Relaxed structures from a DFT study of interstitial H near the interface of amorphous HfO2 on monolayer WS2

They can include metastable forms and reference structures, such as a clean host or a free molecule. Learned potentials proposed many of the starting structures, and made any amorphous part.

A periodic cell (H9Hf46O96S32W16, charge +1), relaxed in r2SCAN+rVV10:
199
Lattice="12.6808 0 0 0 10.9819 0 0 0 19.6542" pbc="T T T"
S 1.286 1.434 1.527
S 4.44 1.438 1.522
S 7.616 1.436 1.501
S 10.809 1.444 1.538
S 2.862 4.176 1.541
S 6.03 4.172 1.506
S 9.224 4.16 1.515
S 12.391 4.168 1.52
S 1.293 6.927 1.51
S 4.432 6.939 1.528
S 7.617 6.921 1.482
S 10.805 6.911 1.481
S 2.873 9.684 1.516
S 6.024 9.686 1.524
S 9.217 9.697 1.502
S 12.401 9.683 1.493
W 9.205 6.01 3.047
W 10.812 8.748 3.036
W 7.615 8.75 3.047
W 2.865 0.523 3.096
W 6.035 0.526 3.083
W 9.2 0.529 3.071
W 12.387 0.509 3.088
W 1.284 3.259 3.104
W 4.457 3.264 3.089
W 7.622 3.266 3.066
W 10.805 3.273 3.098
W 2.869 6.012 3.091
W 6.038 6.012 3.061
W 12.387 6.01 3.068
W 1.29 8.755 3.073
W 4.453 8.763 3.088
S 7.617 1.442 4.643
S 6.048 4.193 4.633
S 9.199 4.196 4.635
S 1.286 6.927 4.644
S 4.468 6.927 4.641
S 7.626 6.93 4.612
S 10.78 6.924 4.599
S 9.21 9.64 4.572
S 12.378 9.647 4.626
S 6.052 9.669 4.644
S 1.269 1.42 4.653
S 4.456 1.436 4.657
S 10.778 1.422 4.654
S 2.884 4.183 4.664
S 12.383 4.202 4.655
S 2.866 9.667 4.653
H 9.02 10.068 6.68
H 11.211 7.352 7.004
O 2.444 1.926 7.235
H 9.008 3.434 7.17
O 12.071 2.598 7.375
H 6.329 5.411 7.413
O 12.101 7.455 7.366
O 9.296 10.695 7.359
Hf 10.68 1.263 7.567
O 1.619 4.774 7.606
O 6.722 6.286 7.566
O 3.668 6.617 7.627
O 12.076 10.822 7.564
O 5.342 3.851 7.804
O 4.354 9.752 7.803
O 8.945 2.803 7.91
O 1.937 9.767 8.025
O 5.215 1.059 8.232
Hf 3.208 0.481 8.303
Hf 1.094 2.922 8.304
Hf 3.642 4.75 8.289
O 11.004 4.962 8.375
Hf 12.67 9.177 8.436
O 7.616 8.941 8.483
Hf 0.093 5.797 8.593
H 0.261 0.621 8.696
Hf 6.625 2.58 8.665
Hf 3.278 8.205 8.652
Hf 6.029 10.16 8.836
O 1.314 7.475 9.061
O 7.528 0.644 9.233
O 0.821 1.141 9.348
Hf 7.222 7.006 9.282
O 10.744 8.836 9.433
Hf 9.132 10.042 9.427
O 10.413 0.773 9.457
O 9.135 6.422 9.46
O 2.954 3.169 9.556
O 7.483 4.403 9.571
O 5.322 8.073 9.588
Hf 9.612 4.394 9.666
O 0.598 4.247 9.913
O 3.726 5.529 10.168
O 3.105 0.208 10.308
O 0.472 9.676 10.363
O 5.958 2.518 10.515
O 12.194 6.537 10.459
O 11.128 3.189 10.629
O 3.072 8.275 10.775
O 5.776 10.576 10.752
O 8.462 8.531 10.871
O 8.558 2.643 11.019
Hf 10.226 7.343 10.986
O 6.51 6.211 11.12
Hf 0.897 7.904 11.213
Hf 1.158 0.479 11.287
Hf 4.632 6.953 11.335
O 8.887 10.917 11.338
Hf 7.113 1.049 11.437
Hf 10.312 1.566 11.362
O 10.267 5.333 11.424
Hf 2.939 3.974 11.451
Hf 6.842 4.144 11.577
Hf 12.208 4.663 11.674
Hf 4.052 10.181 11.837
O 1.536 5.433 11.967
O 1.788 2.281 12.092
O 12.042 0.723 12.239
O 11.664 8.252 12.161
O 4.879 4.243 12.281
O 5.238 8.604 12.492
O 2.088 10.213 12.513
Hf 8.277 9.283 12.789
O 4.536 0.609 13.048
O 6.861 2.417 13.043
O 8.197 4.662 13.046
O 9.299 7.379 13.012
O 1.529 7.87 13.064
O 3.776 6.548 13.17
O 7.125 10.854 13.18
O 9.811 1.681 13.334
O 12.319 3.553 13.386
O 9.968 9.812 13.557
O 2.793 4.008 13.681
O 12.207 6.124 13.652
Hf 1.81 6.056 14.018
Hf 11.076 7.919 14.104
Hf 11.183 0.344 14.192
Hf 1.341 2.584 14.175
O 6.031 5.949 14.209
Hf 8.539 3.007 14.312
Hf 8.067 6.272 14.411
Hf 5.057 7.761 14.358
O 7.206 8.304 14.408
Hf 1.624 9.429 14.426
Hf 5.901 0.874 14.462
Hf 4.654 4.461 14.468
O 12.264 9.568 14.594
O 1.717 0.529 14.683
O 3.577 9.091 14.868
O 4.796 2.49 15.145
Hf 11.575 4.764 15.192
O 10.006 6.149 15.15
O 0.954 4.546 15.341
O 12.451 1.755 15.381
O 1.4 7.514 15.405
O 7.526 1.77 15.55
O 10.191 3.259 15.489
O 7.814 4.517 15.528
O 3.439 5.791 15.501
O 5.732 10.277 15.676
O 10.182 0.531 15.853
O 9.928 8.699 15.909
O 2.278 2.583 16.13
O 11.996 6.57 16.386
O 5.265 7.781 16.384
O 7.87 6.915 16.491
O 5.301 4.491 16.617
Hf 7.108 8.879 16.618
Hf 1.293 0.712 16.744
O 1.655 9.659 16.668
Hf 3.918 9.498 16.878
Hf 11.229 2.087 17.075
Hf 4.25 2.452 17.118
Hf 10.178 7.095 17.132
O 11.838 4.096 17.181
O 8.092 10.514 17.196
O 3.357 0.521 17.316
Hf 1.242 3.978 17.317
Hf 0.838 7.72 17.272
O 12.081 0.114 17.436
Hf 7.212 5.061 17.352
Hf 10.267 10.169 17.399
Hf 7.758 1.546 17.525
Hf 3.818 5.977 17.471
O 3.083 7.902 17.825
O 5.814 1.559 17.937
O 1.631 5.917 17.873
O 0.555 2.21 18.036
O 11.611 8.44 17.967
O 3.263 3.99 18.074
O 9.756 1.268 18.23
O 7.842 3.428 18.16
O 5.676 9.417 18.162
O 9.176 5.65 18.254
O 8.954 8.489 18.278
O 5.683 6.082 18.536
H 5.871 10.279 18.562
H 9.549 4.863 18.67
H 5.845 6.884 19.05
H 8.821 8.298 19.212

A periodic cell (H9Hf46O96S32W16, net moment 1 μB), relaxed in r2SCAN+rVV10:
199
Lattice="12.6808 0 0 0 10.9819 0 0 0 19.6542" pbc="T T T"
S 1.398 1.404 1.532
S 4.545 1.409 1.537
S 7.713 1.403 1.501
S 10.914 1.408 1.525
S 6.127 4.145 1.519
S 9.324 4.129 1.508
S 12.504 4.135 1.519
S 1.405 6.887 1.514
S 7.714 6.89 1.493
S 10.911 6.875 1.477
S 12.512 9.648 1.483
S 2.989 9.653 1.523
S 6.133 9.651 1.535
S 9.322 9.661 1.501
S 2.972 4.144 1.557
S 4.538 6.907 1.55
W 9.311 5.977 3.045
W 10.922 8.715 3.03
W 2.97 0.49 3.106
W 6.14 0.493 3.092
W 9.306 0.497 3.064
W 12.492 0.475 3.081
W 1.39 3.226 3.114
W 4.561 3.233 3.108
W 7.726 3.235 3.065
W 10.909 3.239 3.086
W 2.974 5.979 3.108
W 6.143 5.981 3.08
W 12.493 5.974 3.068
W 1.399 8.72 3.067
W 4.561 8.731 3.103
W 7.727 8.72 3.059
S 7.728 1.413 4.641
S 10.881 1.395 4.638
S 6.16 4.157 4.648
S 9.31 4.161 4.63
S 7.741 6.897 4.623
S 10.886 6.892 4.595
S 9.333 9.614 4.579
S 12.491 9.611 4.61
S 1.368 1.385 4.662
S 4.56 1.401 4.672
S 2.982 4.151 4.682
S 12.481 4.164 4.655
S 1.383 6.898 4.651
S 4.573 6.896 4.662
S 2.967 9.631 4.658
S 6.163 9.638 4.657
H 9.002 10.09 6.705
H 11.196 7.427 7.025
H 8.97 3.409 7.168
O 2.536 2.113 7.259
O 11.835 10.653 7.256
O 12.035 2.565 7.399
H 6.258 5.418 7.436
O 12.09 7.506 7.381
O 9.095 10.784 7.368
Hf 10.674 1.199 7.561
O 1.55 4.748 7.637
O 6.688 6.284 7.553
O 3.616 6.576 7.646
O 5.303 3.857 7.807
O 4.298 9.764 7.816
O 8.901 2.807 7.929
O 1.892 9.724 7.896
Hf 3.078 0.498 8.283
O 5.16 1.076 8.264
Hf 3.56 4.683 8.289
Hf 1.03 2.84 8.392
O 10.966 4.988 8.353
Hf 12.637 9.29 8.38
O 7.537 8.954 8.499
Hf 0.068 5.815 8.587
Hf 3.229 8.193 8.626
Hf 6.567 2.573 8.673
Hf 5.951 10.189 8.869
O 1.269 7.506 9.069
O 1.119 0.982 9.154
O 7.476 0.66 9.278
Hf 7.166 7.016 9.273
O 9.083 6.437 9.439
O 10.672 8.838 9.418
Hf 9.068 10.045 9.423
O 10.432 0.723 9.458
O 2.914 3.186 9.634
O 7.445 4.407 9.578
Hf 9.565 4.415 9.624
O 5.269 8.065 9.582
O 0.522 4.267 9.921
O 3.702 5.519 10.178
O 3.155 0.169 10.301
O 0.396 9.72 10.332
H 12.405 2.167 10.431
O 5.925 2.53 10.539
O 12.169 6.563 10.473
O 11.059 3.213 10.652
O 3.027 8.285 10.761
O 5.758 10.557 10.802
O 8.412 8.534 10.875
O 8.538 2.635 11.035
Hf 10.189 7.361 10.959
Hf 1.121 0.552 11.132
O 6.47 6.215 11.122
Hf 0.852 7.976 11.18
Hf 4.588 6.968 11.308
O 8.864 10.915 11.344
Hf 7.082 1.053 11.444
Hf 10.294 1.529 11.368
O 10.224 5.348 11.393
Hf 2.947 3.979 11.491
Hf 6.827 4.15 11.58
Hf 12.178 4.712 11.69
Hf 3.986 10.186 11.862
O 1.507 5.395 11.991
O 1.796 2.274 12.117
O 11.61 8.278 12.158
O 12.014 0.688 12.267
O 4.878 4.225 12.323
O 5.191 8.599 12.502
O 1.998 10.242 12.463
Hf 8.237 9.281 12.79
O 9.258 7.381 13.013
O 1.495 7.869 13.036
O 4.495 0.613 13.078
O 6.837 2.419 13.063
O 8.18 4.665 13.056
O 3.741 6.533 13.15
O 7.106 10.861 13.199
O 9.785 1.673 13.336
O 12.284 3.555 13.384
O 12.16 6.124 13.627
O 9.925 9.811 13.571
O 2.778 4.003 13.717
Hf 1.79 6.064 14.005
Hf 11.038 7.924 14.091
Hf 11.162 0.335 14.186
Hf 1.314 2.574 14.156
O 6.005 5.948 14.217
Hf 8.514 3.004 14.311
Hf 5.008 7.742 14.348
Hf 8.036 6.275 14.412
O 7.165 8.308 14.412
Hf 1.589 9.447 14.379
Hf 5.873 0.879 14.465
Hf 4.636 4.453 14.476
O 12.233 9.56 14.606
O 1.7 0.531 14.687
O 3.541 9.101 14.846
O 4.776 2.492 15.167
Hf 11.548 4.766 15.178
O 9.972 6.149 15.15
O 0.925 4.562 15.335
O 12.425 1.747 15.379
O 1.376 7.528 15.382
O 10.169 3.261 15.486
O 7.786 4.516 15.534
O 3.432 5.823 15.492
O 7.503 1.777 15.565
O 5.697 10.294 15.696
O 10.154 0.534 15.858
O 9.881 8.705 15.914
O 2.248 2.587 16.131
O 11.967 6.587 16.36
O 5.229 7.794 16.377
O 7.834 6.919 16.495
O 5.273 4.497 16.631
Hf 7.071 8.884 16.61
Hf 1.262 0.714 16.739
O 1.631 9.666 16.659
Hf 3.883 9.506 16.862
Hf 11.201 2.09 17.069
Hf 4.217 2.455 17.128
Hf 10.151 7.1 17.123
O 11.808 4.105 17.174
Hf 0.812 7.733 17.245
O 8.056 10.517 17.216
O 3.326 0.527 17.325
Hf 1.21 3.985 17.305
O 12.052 0.117 17.444
Hf 7.184 5.065 17.353
Hf 10.235 10.174 17.398
Hf 7.728 1.551 17.534
Hf 3.79 5.989 17.464
O 3.054 7.911 17.822
O 1.601 5.928 17.853
O 5.784 1.573 17.956
O 0.522 2.218 18.033
O 11.586 8.442 17.958
O 3.228 4.002 18.072
O 9.729 1.279 18.234
O 7.815 3.435 18.172
O 5.638 9.411 18.167
O 9.155 5.654 18.254
O 8.931 8.487 18.284
O 5.658 6.103 18.534
H 5.838 10.27 18.569
H 9.528 4.862 18.657
H 5.816 6.926 19.012
H 8.8 8.284 19.215

A periodic cell (H9Hf46O96S32W16, net moment 1 μB), relaxed in r2SCAN+rVV10:
199
Lattice="12.6808 0 0 0 10.9819 0 0 0 19.6542" pbc="T T T"
S 7.612 1.401 1.443
S 1.326 1.375 1.514
S 4.476 1.383 1.529
S 2.899 4.117 1.543
S 6.062 4.122 1.51
S 9.258 4.101 1.508
S 12.424 4.103 1.513
S 10.841 6.841 1.467
S 1.336 6.858 1.505
S 4.474 6.89 1.538
S 7.657 6.875 1.486
S 2.928 9.626 1.513
S 6.077 9.636 1.529
S 12.46 9.611 1.479
S 9.277 9.651 1.518
S 10.829 1.361 1.555
W 9.243 5.952 3.044
W 10.897 8.663 3.03
W 12.454 0.423 3.074
W 2.892 0.467 3.092
W 6.09 0.49 3.086
W 9.128 0.528 3.069
W 1.317 3.197 3.099
W 4.489 3.212 3.092
W 7.65 3.195 3.062
W 10.835 3.214 3.09
W 12.418 5.946 3.061
W 2.909 5.952 3.092
W 6.08 5.962 3.066
W 1.341 8.69 3.063
W 4.502 8.716 3.091
W 7.665 8.701 3.054
S 10.799 1.349 4.634
S 6.087 4.138 4.633
S 9.237 4.135 4.632
S 12.415 4.137 4.645
S 1.324 6.863 4.639
S 4.509 6.875 4.642
S 7.674 6.88 4.614
S 10.82 6.856 4.604
S 2.91 9.608 4.649
S 9.28 9.603 4.56
S 12.444 9.578 4.613
S 1.301 1.362 4.651
S 4.486 1.379 4.654
S 7.618 1.421 4.699
S 2.913 4.124 4.665
S 6.103 9.621 4.65
H 9.019 10.056 6.675
H 11.339 7.448 6.87
H 8.95 3.429 7.149
O 2.334 1.866 7.337
O 11.941 10.726 7.348
Hf 10.668 1.217 7.432
O 12.011 2.607 7.391
H 6.273 5.428 7.364
O 12.163 7.524 7.372
O 9.165 10.719 7.364
O 1.577 4.742 7.636
O 6.689 6.284 7.55
O 3.629 6.596 7.643
O 5.298 3.843 7.829
O 4.382 9.719 7.783
O 8.894 2.833 7.918
O 1.953 9.8 8.022
O 5.251 1.051 8.181
Hf 3.266 0.462 8.273
Hf 3.591 4.731 8.314
Hf 1.003 2.899 8.372
O 11.008 4.999 8.373
Hf 0.001 9.283 8.411
O 7.631 8.908 8.504
Hf 6.631 2.599 8.641
Hf 0.09 5.841 8.592
Hf 3.275 8.2 8.646
Hf 6.062 10.141 8.796
O 1.312 7.514 9.085
O 7.525 0.652 9.247
Hf 7.204 6.962 9.274
O 10.479 0.789 9.409
O 9.134 6.45 9.447
O 10.754 8.868 9.439
Hf 9.142 10.055 9.414
H 12.192 1.05 9.478
O 0.457 1.3 9.586
O 2.906 3.184 9.601
Hf 9.608 4.418 9.641
O 7.464 4.458 9.572
O 5.321 8.057 9.58
O 0.565 4.294 9.937
O 3.713 5.543 10.188
O 3.022 0.268 10.266
O 0.474 9.732 10.37
O 5.95 2.536 10.492
O 12.186 6.573 10.469
O 11.094 3.222 10.638
O 5.737 10.589 10.697
O 3.077 8.315 10.767
O 8.469 8.562 10.882
O 8.533 2.659 10.994
Hf 10.221 7.372 10.977
O 6.498 6.227 11.146
Hf 0.879 7.957 11.204
Hf 4.624 6.977 11.338
O 8.889 10.948 11.321
Hf 1.149 0.516 11.355
Hf 7.088 1.055 11.408
Hf 10.28 1.591 11.355
O 10.246 5.365 11.415
Hf 2.931 4 11.483
Hf 6.832 4.154 11.577
Hf 12.186 4.699 11.681
Hf 4.036 10.204 11.794
O 1.519 5.443 11.991
O 1.802 2.301 12.147
O 11.65 8.288 12.164
O 12.012 0.748 12.255
O 4.875 4.245 12.3
O 5.209 8.643 12.493
O 2.107 10.214 12.529
Hf 8.272 9.301 12.791
O 4.542 0.632 13.002
O 6.861 2.424 13.028
O 8.183 4.678 13.047
O 9.293 7.4 13.019
O 1.512 7.89 13.064
O 3.767 6.571 13.17
O 7.105 10.865 13.151
O 9.796 1.716 13.324
O 12.306 3.584 13.397
O 9.953 9.845 13.559
O 2.782 4.047 13.708
O 12.187 6.154 13.669
Hf 1.794 6.083 14.026
Hf 11.061 7.947 14.106
Hf 11.167 0.375 14.197
Hf 1.324 2.621 14.198
O 6.018 5.984 14.213
Hf 8.521 3.025 14.318
Hf 5.887 0.893 14.444
Hf 8.056 6.294 14.411
Hf 5.045 7.796 14.362
O 7.196 8.325 14.404
Hf 1.608 9.446 14.435
Hf 4.644 4.495 14.482
O 12.249 9.601 14.588
O 1.696 0.55 14.684
O 3.552 9.098 14.889
O 4.775 2.504 15.133
Hf 11.557 4.788 15.207
O 9.993 6.173 15.16
O 12.432 1.78 15.387
O 0.939 4.574 15.358
O 1.355 7.54 15.413
O 7.501 1.786 15.547
O 10.173 3.283 15.492
O 7.792 4.54 15.521
O 3.427 5.837 15.507
O 5.714 10.289 15.649
O 10.158 0.561 15.85
O 9.929 8.718 15.903
O 2.257 2.604 16.139
O 11.978 6.569 16.428
O 5.252 7.805 16.39
O 7.859 6.938 16.489
O 5.285 4.51 16.602
Hf 7.086 8.896 16.627
Hf 1.272 0.731 16.749
O 1.633 9.68 16.678
Hf 3.899 9.518 16.89
Hf 11.209 2.105 17.085
Hf 4.233 2.472 17.11
Hf 10.161 7.121 17.146
O 11.822 4.105 17.191
O 8.074 10.536 17.168
O 3.338 0.542 17.309
Hf 1.223 3.997 17.335
Hf 0.817 7.74 17.289
O 12.06 0.134 17.428
Hf 7.204 5.081 17.353
Hf 10.244 10.193 17.398
Hf 7.735 1.559 17.533
Hf 3.802 6 17.481
O 3.063 7.923 17.827
O 5.79 1.578 17.924
O 1.621 5.937 17.878
O 0.539 2.223 18.041
O 11.592 8.47 17.968
O 7.833 3.442 18.139
O 3.25 4.012 18.066
O 9.735 1.276 18.225
O 9.156 5.664 18.246
O 5.655 9.459 18.154
O 8.931 8.521 18.269
O 5.673 6.073 18.527
H 5.844 10.307 18.583
H 9.524 4.91 18.724
H 5.834 6.772 19.173
H 8.824 8.429 19.224

A periodic cell (H9Hf46O96S32W16, charge -1), relaxed in r2SCAN+rVV10:
199
Lattice="12.6808 0 0 0 10.9819 0 0 0 19.6542" pbc="T T T"
S 1.333 1.329 1.525
S 4.473 1.334 1.511
S 7.657 1.325 1.463
S 10.862 1.335 1.51
S 2.905 4.072 1.542
S 6.065 4.073 1.492
S 9.269 4.062 1.487
S 12.447 4.068 1.507
S 1.342 6.823 1.512
S 4.474 6.829 1.534
S 7.659 6.819 1.481
S 10.856 6.812 1.475
S 2.921 9.576 1.518
S 6.072 9.561 1.517
S 9.268 9.581 1.5
S 12.45 9.578 1.491
W 9.248 0.426 3.04
W 7.666 3.155 3.034
W 9.254 5.907 3.032
W 10.863 8.645 3.036
W 2.907 0.416 3.095
W 6.077 0.414 3.052
W 12.429 0.408 3.082
W 1.329 3.153 3.103
W 4.5 3.159 3.084
W 10.85 3.166 3.067
W 2.913 5.905 3.096
W 6.085 5.905 3.06
W 12.433 5.905 3.062
W 7.667 8.646 3.051
W 1.336 8.65 3.073
W 4.499 8.654 3.09
S 4.508 1.327 4.646
S 7.657 1.323 4.591
S 10.811 1.331 4.627
S 6.105 4.075 4.622
S 9.247 4.086 4.602
S 12.419 4.09 4.642
S 1.325 6.822 4.647
S 4.516 6.816 4.648
S 7.679 6.821 4.609
S 10.827 6.817 4.597
S 6.1 9.571 4.638
S 9.268 9.554 4.577
S 12.427 9.551 4.624
S 1.31 1.315 4.657
S 2.926 4.074 4.665
S 2.912 9.56 4.654
H 8.382 3.283 6.82
H 9.271 10.034 6.773
H 11.291 7.48 6.987
O 2.425 2.096 7.237
O 8.22 2.433 7.254
O 11.989 2.548 7.274
O 11.736 10.791 7.335
O 12.163 7.606 7.381
O 9.098 10.749 7.395
H 6.251 5.444 7.45
Hf 10.45 1.385 7.632
O 1.554 4.803 7.615
O 6.705 6.301 7.559
O 3.592 6.664 7.673
O 5.27 3.942 7.785
O 4.268 9.84 7.846
O 1.86 9.862 7.973
O 5.127 1.113 8.264
Hf 0.927 2.902 8.308
Hf 3.537 4.754 8.309
Hf 3.049 0.594 8.355
O 11.052 5.104 8.406
Hf 12.57 9.438 8.387
O 7.536 8.983 8.513
Hf 6.531 2.6 8.57
Hf 0.137 5.916 8.634
H 9.929 2.857 8.733
Hf 3.219 8.278 8.658
Hf 5.954 10.227 8.868
O 1.292 7.604 9.125
O 7.485 0.671 9.296
O 1.021 1.201 9.328
Hf 7.203 7.07 9.255
O 10.687 8.84 9.441
O 10.45 0.681 9.516
O 7.59 4.298 9.511
O 9.098 6.471 9.482
Hf 9.083 10.063 9.457
O 2.988 3.205 9.607
O 5.281 8.108 9.585
Hf 9.691 4.449 9.702
O 0.593 4.313 9.914
O 3.672 5.574 10.194
O 3.132 0.22 10.362
O 0.381 9.813 10.357
O 5.969 2.553 10.532
O 12.237 6.606 10.539
O 11.195 3.22 10.767
O 3.066 8.34 10.797
O 5.734 10.598 10.797
O 8.425 8.549 10.901
O 6.482 6.18 11.033
Hf 10.222 7.387 10.981
Hf 1.147 0.586 11.213
O 8.569 2.665 11.153
Hf 0.87 8.081 11.201
Hf 4.623 6.989 11.3
Hf 7.093 1.079 11.433
Hf 10.31 1.586 11.36
O 8.862 10.929 11.375
Hf 2.986 3.98 11.474
Hf 6.878 4.141 11.529
O 10.301 5.394 11.457
Hf 12.252 4.721 11.711
Hf 4.009 10.193 11.882
O 1.562 5.372 12.037
O 1.804 2.326 12.144
O 11.632 8.338 12.182
O 12.047 0.782 12.27
O 4.916 4.255 12.307
O 5.245 8.611 12.504
O 2.009 10.221 12.487
Hf 8.271 9.324 12.803
O 9.292 7.416 13.032
O 4.477 0.614 13.124
O 6.837 2.438 13.086
O 8.196 4.696 13.051
O 3.78 6.564 13.149
O 1.52 7.878 13.059
O 7.091 10.873 13.188
O 9.822 1.685 13.364
O 12.335 3.6 13.453
O 9.956 9.851 13.595
O 2.838 4.016 13.745
O 12.212 6.167 13.677
Hf 1.836 6.079 14.017
Hf 11.073 7.954 14.103
Hf 11.199 0.374 14.186
Hf 1.355 2.613 14.188
O 6.05 5.98 14.213
Hf 8.547 3.024 14.29
Hf 8.078 6.296 14.414
Hf 5.042 7.759 14.353
O 7.203 8.337 14.432
Hf 1.618 9.454 14.409
Hf 5.895 0.904 14.465
Hf 4.691 4.469 14.461
O 12.267 9.587 14.623
O 1.73 0.548 14.701
O 3.577 9.117 14.858
O 4.81 2.518 15.181
Hf 11.594 4.788 15.199
O 10.017 6.175 15.165
O 12.469 1.77 15.408
O 0.982 4.59 15.373
O 1.412 7.543 15.412
O 10.199 3.288 15.5
O 7.827 4.536 15.531
O 3.496 5.86 15.489
O 7.543 1.798 15.56
O 5.731 10.321 15.707
O 10.205 0.556 15.87
O 9.927 8.724 15.923
O 2.288 2.602 16.16
O 12.01 6.585 16.42
O 5.271 7.815 16.388
O 7.875 6.937 16.502
O 5.32 4.518 16.636
Hf 7.111 8.904 16.607
O 1.668 9.685 16.681
Hf 1.298 0.734 16.756
Hf 3.926 9.531 16.869
Hf 11.237 2.112 17.081
Hf 4.259 2.478 17.136
Hf 10.189 7.119 17.137
O 11.851 4.115 17.198
O 8.098 10.537 17.213
O 3.368 0.546 17.338
Hf 1.254 4.004 17.334
Hf 7.226 5.082 17.349
Hf 0.853 7.748 17.27
Hf 10.277 10.194 17.401
O 12.09 0.14 17.47
Hf 7.768 1.571 17.526
Hf 3.84 6.016 17.464
O 3.102 7.934 17.835
O 1.655 5.948 17.88
O 5.826 1.589 17.961
O 11.62 8.471 17.973
O 0.568 2.236 18.06
O 3.281 4.028 18.083
O 9.76 1.301 18.241
O 7.851 3.453 18.174
O 5.679 9.445 18.17
O 9.196 5.668 18.262
O 8.961 8.505 18.284
O 5.706 6.13 18.538
H 5.879 10.316 18.547
H 9.569 4.87 18.655
H 5.87 6.961 18.999
H 8.833 8.328 19.22
